DFT results

α-cristobalite SiO2(101) with 4.9 single silanols per nm², band of the antisymmetric Mo-N stretch of N bonded to two C and Mo (mixed with the symmetric N-C stretch of CH3 bonded to N; rock of CH3 bonded to N; one mode per cell) at the reacting site after the step O-Mo(NMe2)3* → O-MoH(NMe2)2* + MeN=CH2 (earlier: Mo(NMe2)4 binds at O-H and loses NMe2 as HNMe2), 1.6 nm² cell
functional: GGA-PBEsol
remark: not checked against measurements; the product may have lower forms; rough, from few k-points
infrared intensity (per cell, summed over both in-plane directions): 5.8 km/mol

bare Ru(0001), band of the umbrella of CH3 bonded to N (mixed with the antisymmetric deformation of CH3 bonded to N; 2 modes per cell) at the reacting site before the step NMe2* + H* → HNMe2 (earlier: HNMe2 dissociates at a bond to H), 1.0 nm² cell
functional: r²SCAN+rVV10
remark: not checked against measurements
infrared intensity (per cell, field normal to the surface): 2.8 km/mol

amorphous InGaZnO4 with 6.9 OH per nm², band of the bend of OH bonded to Ga and In (mixed with the bend of OH bonded to two Zn; the 3rd highest in wavenumber of 4 such; one mode per cell) at the reacting site before the step O-H* + WF6 → O-WF5* + HF, 1.2 nm² cell
functional: r²SCAN+rVV10
remark: not checked against measurements; one small patch, and a learned potential made the glass
infrared intensity (per cell, field normal to the surface): 2.0 km/mol

β-Si3N4(0001) with 6.0 NH2/nm² and 6.0 NH/nm², band of the bend of NH bonded to two Si (mixed with the antisymmetric Si-N stretch of NH bonded to two Si; the higher in wavenumber of 2 such; one mode per cell) at the reacting site before the step N-HfCl(NH2)2* + NH3 → N-Hf(NH2)3* + HCl (earlier: HfCl4 binds at N-H and loses Cl as HCl, then NH3 replaces the grafted group's Cl with NH2, releasing HCl (twice)), 1.5 nm² cell
functional: r²SCAN+rVV10
remark: not checked against measurements
infrared intensity (per cell, field normal to the surface): 3.7 km/mol

(2×1)-reconstructed Si(100) surface with each dimer atom capped by a single H, band of the antisymmetric C-H stretch of CH3 bonded to C (2 modes per cell) at the reacting site after the step Si-H* + Si(nPr)Cl3 → Si-Si(nPr)Cl2* + HCl, 1.2 nm² cell
functional: r²SCAN+rVV10
remark: not checked against measurements; the product may have lower forms
infrared intensity (per cell, field normal to the surface): 15 km/mol

(-111) facet of monoclinic HfO2 hydroxylated to 2.3 terminal and 2.3 bridging OH sites per nm², band of the rock of CH3 bonded to Al and Hf (mixed with the rock of CH3 bonded to Al; 2 modes per cell) at the reacting site after the step O-H* + AlMe3 → O-AlMe2* + CH4, 1.3 nm² cell
functional: rev-vdW-DF2
remark: not checked against measurements; the product may have lower forms
infrared intensity (per cell, field normal to the surface): 2.3 km/mol